compound	symmetry	system	functional	ionization potential [eV]
GeSi2N4	P21/m	(010) surface, 5.9 Å film	LDA	6.44
SiSn	Imm2	(100) surface, 4.2 Å film, hydrogen-capped	revPBE+D3(BJ)	4.80